According to r²SCAN, Zr₂AuZn (I4/mmm, tetragonal) has a net magnetic moment μ of 0.00 μB/atom.
According to r²SCAN, ZrIrPdZn (I4̄m2, tetragonal) has a wavelength of the reflectance dip of 530 nm and a reflectivity at the dip of 50 %.